Formula & Case & Theory & Remark & Result \\
\hline
I atom transfer from adsorbed SiI$_{3}$ to the Si-terminated (112) surface of tetragonal MoSi$_{2}$, leaving SiI$_{2}$* & - & harmonic transition-state theory on r²SCAN+rVV10//rev-vdW-DF2 & the same calculation in rev-vdW-DF2 missed its lab check on barriers & log10 k$_{f}$(200 °C) in s⁻¹ 8.3; log10 k$_{f}$(300 °C) in s⁻¹ 9.2; log10 k$_{f}$(400 °C) in s⁻¹ 9.8 \\
dimerized Si(100) (2×1) with a monolayer of Cl, one on each dimer atom & surface Si atom (bonded to Cl and Si, and to 2 F of the adsorbate; 0.1 Å above the adsorbate-free surface's top heavy atom) beside reacted ClF3 (split into Cl (on Si) and 3 × F (on Si)), surface concentration Γ = 0.85 nm⁻² & r²SCAN+rVV10 & other products may be lower & Si–Cl bond length 2.02 Å; length of the Si–Si bond 2.36 Å; bond length between surface Si and adsorbate F 1.58 Å \\